First-principles data

K3SbTe4 [I-43m, #217] by GGA-PBEsol => lattice constant a 8.401 Å
GaAlSbBi [P3m1], Si substituting for Bi, under +0.75% of biaxial strain in the (0001) plane (on the ordered crystal's own axes), 11.1% Si by GGA-PBE => lattice constant a 4.494 Å, lattice constant c 7.260 Å, mean distance from the doped site to its 4 nearest neighbours 2.485 Å, change in volume per atom -0.999 %
AgCu3Pt [R3m, #160] by GGA-PBE => lattice constant a 2.735 Å, lattice constant c 32.52 Å
HfO8Ti2V [P2, #3] by GGA-PBEsol => lattice constant a 4.611 Å, lattice constant b 5.511 Å, lattice constant c 4.957 Å
PbSSeZn [P3m1, #156], substitutional Sb impurity at the Pb site (Sb_Pb) (4-fold site), substituted fraction x = 1/8 by PBE+D3(BJ) => lattice constant a 3.909 Å, lattice constant c 15.08 Å, mean distance from the doped site to its 4 nearest neighbours 2.693 Å, change in volume per atom -1.185 %
WMoSeTe3 [P3m1], I substituting for Te (site 2 of 3), 1 in 12 by rev-vdW-DF2 => lattice constant a 3.474 Å, lattice constant c 13.78 Å, mean distance from the doped site to its 3 nearest neighbours 2.766 Å, change in volume per atom -0.355 %
CuAl2-type CrSb2 [I4/mcm] by GGA-PBE => lattice constant a 6.535 Å, lattice constant c 5.761 Å, density 7.978 g/cm³, mean distance to the nearest neighbour 2.849 Å, shortest distance between two atoms 2.849 Å; vs measured: CrSb2 (loellingite, Pnnm): density = 7.24 g/cm³
Te-I by PBE+D3(BJ) => lattice constant a 4.297 Å, lattice constant c 5.958 Å; vs measured: a = 4.457, c = 5.926 Å (α (γSe type), 298 K)